First-principles data

formula & symmetry & system & theory & remark & result \\
\hline
Sc2Co3Ga & R-3m & -1% uniaxial strain along [1-100] & optB88-vdW & - & mean density of states in a window of roughly ±0.2 eV centred on EF 1.201 states/eV per atom \\
Fe3PbSn2 & P6/mmm & - & rev-vdW-DF2 & not the ground state & mean density of states in a window of roughly ±0.2 eV centred on EF 0.823 states/eV per atom; spin polarisation near the Fermi level -19.01 %; largest on-site spin moment 1.969 μB \\
Ir2TaScCa & I-4m2, No. 119 & - & DFT-PBEsol & - & mean density of states in a window of roughly ±0.2 eV centred on EF 0.699 states/eV per atom; polycrystalline shear modulus in the Voigt-Reuss-Hill approximation 36.07 GPa; VRH-averaged elastic modulus E 99.37 GPa; elastic modulus C11 163.7 GPa; elastic modulus C12 120.3 GPa; elastic modulus C13 110.3 GPa \\
SnGeSc2S5 & R3m, No. 160 & - & DFT (LDA) & - & mean density of states in a window of roughly ±0.2 eV centred on EF 0.196 states/eV per atom \\
PdNiRh4La2B2 & I4/mmm, No. 139 & +1.5% uniaxial strain along [001] & DFT-HSE06 & - & mean density of states in a window of roughly ±0.2 eV centred on EF 0.124 states/eV per atom; strain energy 2.233 meV per atom; longitudinal stress in uniaxial tension (+) or compression (−) 3.156 GPa \\
CaMg4Ge3 & P4/mmm & - & MS1 & - & mean density of states in a window of roughly ±0.2 eV centred on EF 0.180 states/eV per atom \\
VNbTa2N4 & Pmm2, No. 25 & - & DFT-HSE06 & - & mean density of states in a window of roughly ±0.2 eV centred on EF 0.032 states/eV per atom \\
Zr4CN & Cmmm, No. 65 & - & DFT-r2SCAN & - & mean density of states in a window of roughly ±0.2 eV centred on EF 0.553 states/eV per atom \\